the magnesium tin arsenide MgSnAs<sub>2</sub> in Cm, #8 was studied in PET-MAD-S 1.6 (machine-learned potential), where its lowest ω<sub>opt</sub>(Γ) (< 0 if imaginary) equals 49.59 1/cm.
Within N12, Hf3Zr3N2 in R32 (at 9 GPa) is found to have an electronic density of states near the Fermi level (within about 0.2 eV) of 0.742 states/eV per atom.
the cesium gold manganese telluride CsAuMnTe<sub>2</sub> in Cmme, #67 (parallel spins) was studied in HSE06, where its highest spin magnetic moment among all atomic sites equals 4.454 μB.
Cu<sub>4</sub>In<sub>3</sub>Bi intermetallic in C2/m, #12 was studied in PET-MAD-S 1.6 (machine-learned potential), where its atomic volume equals 19.2 A^3/atom.
Within LAK, the lanthanum iron germanide LaFe<sub>2</sub>Ge in P6<sub>3</sub>/mmc, #194 is found to have an electronic density of states near the Fermi level (within about 0.2 eV) of 0.579 states/eV per atom, a spin polarisation in the vicinity of the Fermi level of -54.19 % and a highest spin magnetic moment among all atomic sites of 2.703 μB.
Within r²SCAN, stannite Cu<sub>2</sub>CdSiTe<sub>4</sub> in I-42m, #121 is found to have a directionally averaged hole effective mass (harmonic mean) of 0.195 m₀, a Voigt–Reuss–Hill shear modulus of 24.09 GPa, a polycrystalline Young's modulus (Hill) of 63.34 GPa, a C<sub>11</sub> of 80.23 GPa and a C<sub>12</sub> of 48.91 GPa.
Within PBEsol+D3(BJ), KPH in P1, #1 (uniaxial strain ε = +3% along [100]) is found to have an electron band mass of 0.50 m₀.
Within r²SCAN, In<sub>5</sub>AlN<sub>3</sub>As<sub>3</sub> in P3m1, #156 ([0001]–[11-20] shear strain: +3%) is found to have an average nearest-neighbor distance of 2.248 Å, a shortest N nearest-neighbour distance of 1.881 Å and a maximum first-shell N–neighbour separation r<sub>max</sub> of 2.304 Å.